Computed values

* monoclinic Pt₂K₂Ge [C2/c, monoclinic], non-spin-polarized: optB86b-vdW cell volume per atom 24.3 Å³ per atom
* tetragonal Nb₈LiO₁₀ [I4₁/amd, tetragonal]: r²SCAN incompressibility 172 GPa
* (150)-oriented orthorhombic LaGeBi surface [Cmcm, orthorhombic]: r²SCAN work function 3.69 eV
* monoclinic CrNiTe₄ [C2/m, monoclinic]: r2SCAN+rVV10 density 6.93 g/cm3, decomposition energy ΔE_d (compound minus competing phases) 37 meV atom⁻¹, cohesive energy (E_coh) 3.39 eV per atom, Fermi-level density of states 0.37 per eV per atom
* tetragonal La₂BaTe₄ [I4̄2d, tetragonal]: r2SCAN+rVV10 ΔH_f -1.96 eV per atom
* SrWN3 [P1]: HSE computed smallest direct gap 2.24 eV, computed band gap including spin-orbit coupling 1.95 eV
* orthorhombic ordered Ta₁.₇₅Nb₀.₂₅W [Immm, orthorhombic]: r2SCAN+rVV10 cell volume per atom 17.0 Å³ per atom
* monoclinic CdAg₂SiTeSe₃ [Cm, monoclinic]: r²SCAN high-frequency dielectric constant ε_∞ (r2SCAN) 7.74
* tetragonal Ni₅Mn₂Si [P4/mmm, tetragonal]: r²SCAN ΔH_f -0.32 eV per atom
* Mn2ZnN [Cmcm]: r²SCAN density 6.69 g/cm3, decomposition energy ΔE_d (compound minus competing phases) 16 meV atom⁻¹, cohesive energy (E_coh) 3.57 eV per atom, Fermi-level density of states 0.30 per eV per atom
* hexagonal MnScSi [P6̄2m, hexagonal]: r²SCAN cell volume per atom 16.5 Å³ per atom
* Heusler InTiPd₂: r²SCAN rigidity modulus 32 GPa, Young's modulus E 90 GPa
* LiBaSrReN4 [P21/m], no spin: r²SCAN ΔH_f -0.99 eV per atom
* tetragonal ordered Ga₀.₅Al₀.₅Sb [I4̄2d, tetragonal]: r²SCAN net magnetic moment μ 0.00 μB per atom
* wurtzite-stannite Cu2CdGeS4 [Pmn21]: r²SCAN high-frequency dielectric constant ε_∞ (r2SCAN) 7.82
* (011̄5)-oriented rhombohedral SmGeO surface [R3̄m, rhombohedral]: r²SCAN (remark: 4f levels left out) ionisation energy 3.99 eV
* rhombohedral ordered Mg₀.₅Hg₀.₅O [R3̄m, rhombohedral]: r2SCAN+rVV10 density 8.12 g/cm3, decomposition energy ΔE_d (compound minus competing phases) 1 meV atom⁻¹, cohesive energy (E_coh) 3.80 eV per atom
* K3Au3Ga [C2/m]: r²SCAN ΔH_f -0.33 eV per atom
* K3Au3Br8 [C2/c]: HSE computed bandgap energy 0.83 eV
* cubic MnCaNaH₆ [F4̄3m, cubic]: r2SCAN+rVV10 density 2.31 g/cm3, decomposition energy ΔE_d (compound minus competing phases) 11 meV atom⁻¹, cohesive energy (E_coh) 2.66 eV per atom
* Zn2SiO4 [Pbca], interstitial O: r2SCAN, against HSE06's band edges defect donor level below the conduction band edge 3.44 eV, acceptor energy level E_A measured from the top of the valence band 2.91 eV, trap depth of the deepest defect level, relative to the nearest band edge 1.74 eV
* tetragonal InAgGeS₄ [I4̄, tetragonal]: r2SCAN+rVV10 density 4.37 g/cm3, decomposition energy ΔE_d (compound minus competing phases) 18 meV atom⁻¹, cohesive energy (E_coh) 3.65 eV per atom
* 2H-NbS₂: rev-vdW-DF2 ΔH_f -1.13 eV per atom [experiment: NbS2 (phase not stated): formation enthalpy -1.23 eV/atom (298.15 K)]
* Nb4AlC2 [Cmcm], (130) surface: r²SCAN E_surf 2.17 J/m²
* CdInPS [R3m]: r²SCAN high-frequency dielectric constant ε_∞ (r2SCAN) 7.39
* Sr2Bi2S5 [P-3m1]: r2SCAN+rVV10 formation energy of a surface S vacancy 1.98 eV
* tetragonal InNi₆Te₂ [I4mm, tetragonal]: LDA cell volume per atom 14.3 Å³ per atom
* orthorhombic BaGe₂O₅ [Cmce, orthorhombic]: derived from a search for surface states (r2SCAN) surface band gap as a percentage of the bulk gap at the semi-local level 100 %
* InGaN2 [Pna21], (100) surface: r²SCAN ionisation energy 5.43 eV
* orthorhombic AlIn₂N₃ [Cmc2₁, orthorhombic]: r²SCAN density 6.06 g/cm3, decomposition energy ΔE_d (compound minus competing phases) 44 meV atom⁻¹, cohesive energy (E_coh) 4.36 eV per atom
* monoclinic FeMnB [C2/m, monoclinic]: r²SCAN cell volume per atom 9.4 Å³ per atom
* Zr4Mo7O28(SO4) [P1]: r2SCANh computed bandgap energy 4.10 eV